Simulation summary

- Si(100)-(2×1) with Cl-saturated dimers (1 Cl on each dimer Si), one impact of a neutral 50 eV Ar atom, incident at 75° from the normal, on a line that passes 1.52 Å from Cl 1.9 Å above the top and 0.90 Å from Cl 1.9 Å above the top, slab at 0 K, depths below the host's highest atom, negative above it: r2SCAN molecular dynamics (remark: one trajectory, not a mean) increase in potential energy at t = 119.5 fs 5.88 eV, increase in potential energy at t = 159.9 fs 5.69 eV, increase in potential energy at t = 411.9 fs 2.72 eV